Computed values

W2NiP4 [R-3m, rhombohedral] by DFT (r2SCAN) → magnetic moment 0.0 μB/atom
Ni4Ga3Si [R3] by DFT (r2SCAN) → magnetic moment 0.0 μB/atom